At the HSE06-D3(BJ) on r²SCAN+rVV10 geometries level, monolayer BN on a polar monolayer of CuBiP2Se6 (√7×√7 on 1×1 cells, rotated by 19°, the polar layer strained to fit, as the polar layer's dipole switches from away from BN to toward it) (remark: not checked against measurements) shows a change in the electrostatic potential jump across the slab (upper minus lower vacuum) of 0.575 V.